First-principles data

With a study of an altermagnet's splitting in HSE06 (with r2SCAN's k-mesh correction), we obtain for CrAsO4 [I41md] an average altermagnetic spin splitting (HSE06) of 0.100 eV.